When an O atom (bonded to 1 In, 1 Ga and 1 Zn; 2.49 Å from the defect) at an O vacancy (charge +2; the missing O was bonded to 1 In, 1 Ga and 2 Zn; nearest metals Zn at 2.2 Å, In at 2.5 Å, Ga at 2.7 Å, Zn at 3.0 Å and In at 3.5 Å) in a-InGaZnO4 model prepared by cooling at 3 K/ps is calculated with HSE06 on r2SCAN geometries (remark: such values missed their lab check; a learned potential made the glass; includes a lasting rearrangement of the glass), the ¹⁷O quadrupole coupling constant (C_Q) is 5.58 MHz.

When an O atom (bonded to 1 Ga and 2 Zn; 3.22 Å from the defect) at an O vacancy holding one H (charge -1; as H on metal; the missing O was bonded to 2 Ga and 1 Zn; nearest metals Ga at 1.4 Å, Zn at 1.5 Å, Ga at 2.1 Å, Zn at 3.1 Å and Ga at 3.3 Å) in amorphous Ga-Zn oxide (Ga:Zn = 2:1) is calculated with LAK on r2SCAN geometries (remark: such values missed their lab check; a learned potential made the glass; metals trap two of the electrons, and in HSE06 such forms are almost never as stable as charge +1), the ¹⁷O quadrupole coupling constant (C_Q) is 5.08 MHz.

When an O atom (bonded to 3 Ga; 2.56 Å from the defect) at interstitial H (charge -1; as H on metal; nearest metals Ga at 1.5 Å, Ga at 2.3 Å, Ga at 3.0 Å, Ga at 3.4 Å and Ga at 3.5 Å) in non-crystalline Ga2O3 is calculated with HSE06 on r2SCAN geometries (remark: such values missed their lab check; a learned potential made the glass; usually not the lowest form at this charge; includes a lasting rearrangement of the glass), the ¹⁷O quadrupole coupling constant (C_Q) is 6.95 MHz.

We ran HSE06 on r2SCAN geometries on an O atom (of a hydroxyl; neighbours Zn at 1.97 Å (which has 3 O), In at 2.15 Å (6 O), In at 2.35 Å (5 O); H at 1.024 Å; 1.02 Å from the defect) at an O vacancy holding two H (charge +2; as one H on metal and a hydroxyl; the missing O was bonded to 1 In, 1 Ga and 2 Zn; nearest metals Zn at 1.7 Å, Ga at 2.0 Å, Zn at 2.1 Å, In at 3.0 Å and Ga at 3.4 Å) in a-InGaZnO (In:Ga:Zn = 3:1:2) (remark: such values missed their lab check; a learned potential made the glass; includes a lasting rearrangement of the glass) and found that its ¹⁷O quadrupole coupling constant (C_Q) is -3.06 MHz and its quadrupolar asymmetry parameter η_Q is 0.61.

When an O atom (bonded to 1 In and 2 Ga; 3.63 Å from the defect) at interstitial H (charge -1; as H on metal; nearest metals In at 1.8 Å, Ga at 2.3 Å, Ga at 2.9 Å, In at 3.0 Å and Ga at 3.2 Å) in amorphous In-Ga oxide (In:Ga = 1:1) is calculated with HSE06 on r2SCAN geometries (remark: such values missed their lab check; a learned potential made the glass; usually not the lowest form at this charge), the ¹⁷O quadrupole coupling constant (C_Q) is 7.08 MHz.

We ran LAK on r2SCAN geometries on an O atom (bonded to 2 In and 1 Ga at 1.89 to 2.19 Å) in amorphous In-Ga oxide (In:Ga = 3:1) (defect-free, quenched sample 4) (remark: such values missed their lab check; a learned potential made the glass) and found that its ¹⁷O quadrupole coupling constant (C_Q) is 2.41 MHz.

We ran HSE06 on r2SCAN geometries on an O atom (bonded to 1 In, 1 Ga and 1 Zn at 1.83 to 2.13 Å) (the higher in coupling of 2 such) in amorphous In-Ga-Zn oxide (In:Ga:Zn = 2:2:1) (defect-free, quenched sample 1) (remark: such values missed their lab check; a learned potential made the glass) and found that its ¹⁷O quadrupole coupling constant (C_Q) is 5.56 MHz.

We ran r2SCAN with semicore states on an O atom (bonded to 2 In, 1 Ga and 1 Zn at 1.94 to 2.20 Å) in a-InGaZnO (In:Ga:Zn = 4:2:3) (defect-free, quenched sample 3) (remark: such values missed their lab check; a learned potential made the glass) and found that its ¹⁷O quadrupole coupling constant (C_Q) is -3.29 MHz.

When an O atom (bonded to 1 In, 2 Ga and 1 Zn at 1.83 to 2.27 Å) in a-InGaZnO (In:Ga:Zn = 2:1:1) (defect-free, quenched sample 3) is calculated with r²SCAN (remark: such values missed their lab check; a learned potential made the glass; the sign means little, as η is near 1), the ¹⁷O quadrupole coupling constant (C_Q) is -3.49 MHz and the quadrupolar asymmetry parameter η_Q is 0.94.

We ran r2SCAN with semicore states on an O atom (bonded to 3 In and 1 Zn at 2.00 to 2.39 Å) in a-InGaZnO (In:Ga:Zn = 2:1:2) (defect-free, quenched sample 4) (remark: such values missed their lab check; a learned potential made the glass) and found that its ¹⁷O quadrupole coupling constant (C_Q) is 2.07 MHz.

We ran r²SCAN on an O atom (bonded to 2 In and 1 Ga; 2.94 Å from the defect) at interstitial H (charge +1; as a hydroxyl; nearest metals Ga at 2.4 Å, In at 2.6 Å, In at 2.9 Å, In at 3.1 Å and In at 3.3 Å) in a-InGaZnO (In:Ga:Zn = 10:1:1) (remark: such values missed their lab check; a learned potential made the glass; includes a lasting rearrangement of the glass) and found that its ¹⁷O quadrupole coupling constant (C_Q) is 4.77 MHz and its quadrupolar asymmetry parameter η_Q is 0.20.

When an O atom (bonded to 2 In and 1 Ga at 1.93 to 2.27 Å) in a-InGaZnO (In:Ga:Zn = 1:4:1) (defect-free, quenched sample 2) is calculated with HSE06 on r2SCAN geometries (remark: such values missed their lab check; a learned potential made the glass), the ¹⁷O quadrupole coupling constant (C_Q) is 5.01 MHz.

When an O atom (bonded to 2 Ga and 1 Zn; 3.04 Å from the defect) at an O vacancy holding two H (charge 0; as two H on metals; the missing O was bonded to 2 Ga and 1 Zn; nearest metals Ga at 1.7 Å, Zn at 2.0 Å, Ga at 2.0 Å, Ga at 3.1 Å and In at 3.4 Å) in a-InGaZnO (In:Ga:Zn = 1:3:2) is calculated with LAK on r2SCAN geometries (remark: such values missed their lab check; a learned potential made the glass), the ¹⁷O quadrupole coupling constant (C_Q) is 5.28 MHz.

We ran r²SCAN on an O atom (bonded to 3 Ga; 2.85 Å from the defect) at an O vacancy (charge +2; the missing O was bonded to 2 In and 2 Ga; nearest metals In at 2.1 Å, Ga at 2.4 Å, Ga at 2.5 Å, In at 2.5 Å and Ga at 3.6 Å) in amorphous In-Ga-O with In:Ga = 1:2 (remark: such values missed their lab check; a learned potential made the glass) and found that its ¹⁷O quadrupole coupling constant (C_Q) is 6.04 MHz and its quadrupolar asymmetry parameter η_Q is 0.47.

We ran r²SCAN on an O atom (bonded to 2 Ga and 1 Zn; 3.43 Å from the defect) at an O vacancy holding one H (charge -1; as H on metal; the missing O was bonded to 4 Zn; nearest metals Zn at 1.5 Å, Zn at 1.7 Å, In at 2.1 Å, Zn at 2.7 Å and Zn at 3.3 Å) in a-InGaZnO (In:Ga:Zn = 1:1:4) (remark: such values missed their lab check; a learned potential made the glass; it may ionize in a larger cell; metals trap two of the electrons, and in HSE06 such forms are almost never as stable as charge +1) and found that its ¹⁷O quadrupole coupling constant (C_Q) is 4.94 MHz and its quadrupolar asymmetry parameter η_Q is 0.59.

When an O atom (bonded to 2 In and 1 Ga at 1.82 to 2.30 Å) in a-InGaZnO (In:Ga:Zn = 4:1:1) (defect-free, quenched sample 3) is calculated with r²SCAN (remark: such values missed their lab check; a learned potential made the glass), the ¹⁷O quadrupole coupling constant (C_Q) is 4.56 MHz and the quadrupolar asymmetry parameter η_Q is 0.82.